First-principles data

When fcc aluminum is calculated with DFT-PBEsol, the lattice parameter a is 4.013 Å, the theoretical density is 2.773 g/cc and the mean NN distance is 2.838 Å. When Al (Fm-3m) is measured, a = 4.05 Å (99.5% purity) and the density is 2.7 g/cm³ (cubic, 293 K).

We ran vdW-DF-cx on spinel cadmium chromium sulfide (antiferromagnetic order between adjacent (001) planes) and found that its net magnetization is 0.00 μB per atom. When CdCr2S4 (spinel, Fd-3m) is measured, the saturation moment per atom is 0.843 μB.

We ran DFT-PBE on cadmium pyrophosphate [C2/m] and found that its theoretical density is 4.641 g/cc, its mean NN distance is 1.676 Å, its lattice parameter a is 6.922 Å, its b-axis length is 9.028 Å, its c is 4.666 Å and its lattice angle β of the conventional cell is 101.8 °. Experiment gives Cd2P2O7 (P-1) a density of 4.965 g/cm³.

We ran rSCAN on γ-copper(I) iodide and found that its hole effective mass mh* harmonically averaged over directions is 0.485 mₑ, its isotropic shear modulus μ (Hill approximation) is 15.24 GPa, its VRH-averaged elastic modulus E is 40.88 GPa, its c11 is 54.66 GPa and its c12 is 37.09 GPa. Measurements on CuI (F-43m) find a hole mass of 1.4 m_e (γ), a C11 of 45.1 GPa (sphalerite) and a C12 of 30.7 GPa (sphalerite).

We ran DFT-HSE06 on B2PSb [R3m] and found that its computed direct gap Eg,dir is 2.259 eV.

We ran DFT-PBE on YInN2 [R-3m] (in the ScInN2 lattice) and found that its computed band-gap energy is 2.08 eV.

We ran PET-OMat-S (machine-learned potential) on HfTa2TiO8 [Cmm2] and found that its wavenumber of the lowest-lying optical phonon at the Brillouin zone centre (negative if imaginary) is 84.93 cm-1.

When cubic PbZrO3 [Pm-3m] (started as Pmmm) is calculated with DFT (LDA) (remark: doubtful: it includes the strain energy of another functional's geometry), the structural energy difference relative to the Pm-3m form is -0.01 meV per atom.